Cr3Ge (space group Pm-3n) by HSE06 => DOS near E_F (about ±0.4 eV) 0.528 states/eV per atom